First-principles data

compound  space group  system  method  remark  result
InP (F-43m) with As on 6.25% of the P sites (1.2×10²¹ cm⁻³)  -  periodic array of neutral dopants, at the undoped r2SCAN+rVV10 lattice, no spin-orbit coupling  HSE06 on r2SCAN geometries  this method missed its lab check  computed Δ(E$_C$ − E$_V$) on doping for the host-like band edges -0.032 eV
aqueous acid hydrolysis with H$_3$O⁺ of the Ga–O bond of Ga(OH)$_2$(H$_2$O)–OSi(OH)$_3$ (cluster model of Ga silicate)  -  1 M etchant, +3 explicit H2O, hydrolytic cleavage  ωB97M-V/SMD//B3LYP-D4  this method missed its lab check; includes the metal's uptake of water; the metal may hold too few waters; forms with a further bridge, which can be much lower, were left out  relative electronic energy of the pre-reactive complex (separated reactants set to zero) -94.1 kJ mol⁻¹; E$_{el}$(product complex) − E$_{el}$(separated reactants) -82.7 kJ mol⁻¹
the reaction AlH(CH3)* → Al(CH3)* + H* on Al/Cu-terminated θ-CuAl2(101)  -  -  rev-vdW-DF2  -  d$_{TS}$(Al-H), breaking bond 2.24 Å; modulus of the imaginary harmonic frequency of the transition structure on a rigid slab 556 cm⁻¹; net Bader charge on the adsorbate in the activated complex -0.14 e; ZPE correction to E$_a$,fwd -0.06 eV
Zn-site-doped ZnSe (F-43m) with 6.9×10²⁰ Na atoms per cm³ (3.12% of that sublattice)  -  periodic neutral impurities, r2SCAN lattice of the undoped host, spin-orbit coupling neglected  TASK on r2SCAN geometries  not checked against measurements  Fermi level position below the valence band maximum 0.125 eV; CBM position above E$_F$ 2.966 eV
isolated Ir adatom at an Ni-alloyed A-type step edge on Ir(111) (Ni in alternate edge sites)  -  -  GGA-PBEsol  the same calculation in r2SCAN+rVV10 missed its lab check on barriers; the adatom is metastable, as it's lower once it enters or rearranges the surface; the added element's arrangement is assumed  descent saddle-point energy for the exchange mechanism, relative to the upper-edge adsorption site 0.306 eV; ΔE$_{ES}$ for the exchange mechanism, E$_{TS}$(descent) − E$_{TS}$(terrace) -0.304 eV
amorphous In-Zn mixed oxide with a molar In-to-Zn ratio of 1:1  -  Zn atom (bonded to 4 O; 3.36 Å from the defect) at an O vacancy holding two H (charge +2; as one H on metal and a hydroxyl; the missing O was bonded to 3 In; nearest metals In at 1.9 Å, In at 2.3 Å, In at 2.7 Å, Zn at 3.3 Å and Zn at 3.4 Å)  HSE06 on r2SCAN geometries  such values missed their lab check; a learned potential made the glass; includes a lasting rearrangement of the glass  ⁶⁷Zn quadrupolar coupling constant C_Q 22.6 MHz
aqueous cleavage of the Si-Si bond of SiH$_3$-SiH$_3$ (a cluster model of silicon) by water  -  cluster-continuum, 1 added explicit waters, pure H2O, direct pathway without adduct intermediate  ωB97M-V/SMD//B3LYP-D4  this method missed its lab check  ΔG‡ component at 25 °C from the electronic energy in vacuum 170.1 kJ mol⁻¹; continuum solvation contribution to the Gibbs energy of activation at 25 °C -47.2 kJ mol⁻¹; zero-point energy contribution to the Gibbs free energy of activation at 25 °C 0.0 kJ mol⁻¹; ΔH‡_thermal (25 °C, excl. ZPE) -1.9 kJ mol⁻¹; entropic component of the activation free energy (−TΔS, 25 °C) 33.2 kJ mol⁻¹
amorphous In-Zn mixed oxide with a molar In-to-Zn ratio of 5:1  -  In atom (bonded to 6 O; 3.18 Å from the defect) at an O vacancy (charge 0; the missing O was bonded to 3 In; nearest metals In at 2.3 Å, In at 2.3 Å, In at 2.4 Å, In at 2.8 Å and In at 3.2 Å)  LAK on r2SCAN geometries  such values missed their lab check, which had only other elements; a learned potential made the glass  ¹¹⁵In NQCC (C_Q) 169 MHz
isolated Cs atom on defective free-standing ML 1T-HfS$_2$ (one V_S, upper S sublayer)  -  as adsorbed, incident from above, supercell with 47 atoms in the sheet  HSE06+rVV10 on r2SCAN+rVV10 geometries  -  highest occupied eigenvalue aligned to the electrostatic vacuum potential on the atom's side -4.05 eV; E$_{LUMO}$ vs. vacuum level on the side with the atom -3.79 eV
outward diffusion of C at the W(100) surface  -  1.2 C atoms/nm², from its most stable site 2.15 to 4.3 Å deep to that up to 2.15 Å deep  r2SCAN+rVV10 on rescaled rev-vdW-DF2 geometries  not checked against measurements; not the effective barrier, as the route passes a lower minimum that would trap the atom  energy of the saddle point relative to the starting site, without zero-point energy 1.87 eV
monoclinic YAl$_3$N$_4$  Cm  substitutional Bi on the Y site, ordered alloy, elemental reference states for all atomic chemical potentials  r2SCAN with HSE06 band edges  not checked against measurements  ΔH$_f$ (E$_F$ = E$_{VBM}$ + E$_g$/2) 5.47 eV; equilibrium charge state for a mid-gap Fermi level 1 e
zinc blende SiC  -  defect pair of substitutional Al on the Si site and substitutional Al on the Si site, lowest formation energy configuration for each q  HSE  the pair may not be bound; not checked against measurements  lowest eigenvalue of the elastic dipole tensor in charge state -2, with the Fermi level at the VBM (positive for lattice expansion) 10.9 eV; middle eigenvalue of the elastic dipole tensor, charge state -2, E$_F$ at the valence band maximum (positive for lattice expansion) 11.7 eV; maximum principal elastic dipole, charge -2, E$_F$ − E$_{VBM}$ = 0 (positive for expansion) 12.0 eV
amorphous Ga-Zn mixed oxide with a molar Ga-to-Zn ratio of 1:2  -  O atom (bonded to 1 Ga and 3 Zn; 3.93 Å from the defect) at interstitial H (charge -1; as a hydroxyl; nearest metals Zn at 2.4 Å, Zn at 2.5 Å, Ga at 2.6 Å, Zn at 2.7 Å and Ga at 3.2 Å)  HSE06 on r2SCAN geometries  such values missed their lab check; a learned potential made the glass; the structure isn't a minimum in HSE06; metals trap two of the electrons, and in HSE06 such forms are almost never as stable as charge +1; includes a lasting rearrangement of the glass  nuclear quadrupole coupling constant C_Q of ¹⁷O -2.97 MHz
the reaction SiH3Cl* → SiH3* + Cl* on Co/Si-terminated CoSi(100) precovered with 13.7 Si per nm²  -  1.17 nm² cell  RPBE//rev-vdW-DF2  it binds differently on the clean surface  ΔE$_a$,app (covered − clean), with gas-phase reference states 1.30 eV
monoclinic HfO2(001) between Ti3AlC(001) electrodes  -  Ti atom (bonded to 2 C at 2.19 to 2.21 Å, 3 Al at 2.64 to 2.93 Å and 1 Hf at 3.23 Å; bonded to the added C; in the electrode's outer plane) at C on O's site (1.5 Å outside the electrode's outer plane) in a stack  PBEsol ΔSCF on r2SCAN geometries  atoms' shifts narrowly missed their lab check; one small model of the interface; atoms move off their sites; the stack's own moments are left out  Ti 2p core-level shift (CLS) referenced to the same atom in the defect-free cell -0.21 eV; Ti 2p initial-state shift referenced to the same atom without the defect -0.28 eV; Ti 2p chemical shift due to final-state effects, relative to the same atom in the defect-free system 0.07 eV
CH$_2$ on the (0001) surface of ruthenium precovered with 5.9 C$_2$H$_5$ species per nm²  -  A = 1.02 nm²  r2SCAN+rVV10//rev-vdW-DF2  the same calculation in rev-vdW-DF2 missed its lab check on clean surfaces; the layer rearranges into a higher form than its reference, and a lower one may exist  energy of formation from CH$_4$(g) and H$_2$(g) 0.93 eV; ΔE$_{ads}$ relative to the clean surface (positive = weaker adsorption) 0.56 eV